Calculations on Ba5Sr3Ca2Zn2 (I4mm) (I4mm order with 47% unlike pairs) with PBEsol yield a calculated band-gap energy of 0.0 eV. With PBEsol, we obtain for OsIn$_{3}$ (P4$_{2}$/mnm, no. 136) a calculated band-gap energy of 0.4 eV.